First-principles data

[BEEF-vdW on rev-vdW-DF2 geometries] clean AlN(10-10) surface, ordered monolayer of the phosphonic acid C11H26NO3P (R-PO(OH)2 → RPO3H* + H*, R = 11-aminoundecyl, H* on a surface anion), grafting density 4.32 molecules/nm², 2 per simulation cell (remark: not checked against measurements; protons moved, so the layer isn't quite the equation's product; the molecules pull a cation off the surface, and may etch it): reaction energy per molecule relative to the uncoated surface and gas-phase molecules (negative = favorable) = -6.03 eV